Calculated properties

Crystal; Space group; System; Functional; Remark; Result
MgV2O4; #74; N dopant on an O site (next to 2 Mg and 2 V), 1 in 16; PBEsol; -; "electronic DOS in a window of about ±0.4 eV centered on the Fermi energy 0.454 states/eV per atom; spin polarization near the Fermi level 75.20 %; total spin moment ms of the cell 14.95 μB; maximum site-projected spin moment 1.732 μB"
Pd2SbTe3; P-3; Bi substituting for Sb, 1 in 6; HSE06; -; electronic DOS in a window of about ±0.4 eV centered on the Fermi energy 0.378 states/eV per atom
6R-TaSe2; -; Te dopant on a Se site (site 1 of 4), 1 in 16; MS1; doubtful: the cells may differ in a second way, such as a distortion that only some of them made, so their differences needn't come from the stated change; electronic DOS in a window of about ±0.4 eV centered on the Fermi energy 0.510 states/eV per atom
Mo3Ni; #223; Pb dopant on a Mo site, 1 in 24; r²SCAN+SOC; -; electronic DOS in a window of about ±0.4 eV centered on the Fermi energy 0.988 states/eV per atom
1T-TaS2; P-3m1; Na substituting for Ta, 25% Na; r²SCAN+rVV10; -; electronic DOS in a window of about ±0.4 eV centered on the Fermi energy 0.198 states/eV per atom
Ni3In; #194; Ag dopant on a Ni site, 16.7% Ag; HSE06; doubtful: the cells may be in different spin or electronic states, so their differences needn't come from the stated change; "electronic DOS in a window of about ±0.4 eV centered on the Fermi energy 0.301 states/eV per atom; spin polarization near the Fermi level -11.08 %; total spin moment ms of the cell 3.734 μB; maximum site-projected spin moment 0.897 μB"
D03 Fe3Ge; -; In dopant on a Fe site (next to 4 Fe and 4 Ge), 16.7% In; PBEsol; -; "electronic DOS in a window of about ±0.4 eV centered on the Fermi energy 0.966 states/eV per atom; spin polarization near the Fermi level -49.27 %; total spin moment ms of the cell 10.23 μB; maximum site-projected spin moment 2.333 μB"
Ni6Cu5Al; #71; Cd dopant on a Cu site (site 3 of 3), 1 in 15; PBEsol; -; electronic DOS in a window of about ±0.4 eV centered on the Fermi energy 1.047 states/eV per atom
Mg3Y3IrPt2; #157; neutral missing Mg atom, 27-atom cell; mBEEF; -; electronic DOS in a window of about ±0.4 eV centered on the Fermi energy 0.606 states/eV per atom
La5As4S; #69; -; HSE06; -; electronic DOS in a window of about ±0.4 eV centered on the Fermi energy 0.196 states/eV per atom
Pt2In3; #164; Hf dopant on an In site (11-fold site), 16.7% Hf; LDA; -; electronic DOS in a window of about ±0.4 eV centered on the Fermi energy 0.292 states/eV per atom
MoCu; #123; Nb dopant on a Mo site, 1 in 16; LDA; -; electronic DOS in a window of about ±0.4 eV centered on the Fermi energy 0.678 states/eV per atom
Cu9ZnGa2; #123; neutral missing Cu atom (site 4 of 4), 48-atom cell; r2SCAN; -; electronic DOS in a window of about ±0.4 eV centered on the Fermi energy 0.279 states/eV per atom
Mg14AgIn; #123; -; HSE06; -; electronic DOS in a window of about ±0.4 eV centered on the Fermi energy 0.371 states/eV per atom
Ta4GaTe4Se4; #216; Pb dopant on a Ga site, 1 in 4; HISS; -; electronic DOS in a window of about ±0.4 eV centered on the Fermi energy 0.519 states/eV per atom
IrCoGa2; P4/mmm; Cu substituting for Co, 1 in 8; PBEsol; -; "electronic DOS in a window of about ±0.4 eV centered on the Fermi energy 0.441 states/eV per atom; maximum site-projected spin moment 0.000 μB"